Computed values

Compound, Space group, Method, Remark, Result
CuNbO3F, P-1, r²SCAN, -, site magnetic moment (max.) 0.69 μ_B; μ0M 0.00 T; energy of the lowest non-ferromagnetic order relative to the ferromagnetic state -3 meV per magnetic atom
CsCu3NiTe3, Pmm2, r²SCAN+rVV10, the magnetic order is undecided, site magnetic moment (max.) 0.29 μ_B; μ0M 0.02 T; modulus of the electron spin polarization P(EF) 8 %; energy of the lowest non-ferromagnetic order relative to the ferromagnetic state 0.0 meV per magnetic atom